Calculated properties

formula, space group, case, method, remark, result
Mg2ZrO4, Pbam, -, DFT-r2SCAN, without LO-TO splitting, highest optical phonon frequency at Γ 725 1/cm
In4PAsSb2, "Amm2, No. 38", -, AM05, -, ΔH_f -0.13 eV/atom
Ga2Al2N3P, "P3m1, No. 156", pressure: 5 GPa, MS2, -, N(E) within ~0.2 eV of E_F 0.053 states/eV per atom
MnFe2Pb3, "Cmmm, No. 65", -, DFT-HSE06, -, N(E) within ~0.2 eV of E_F 0.345 states/eV per atom; spin polarization around the Fermi energy -11.97 %; largest local spin magnetic moment μ_spin 4.146 μ_B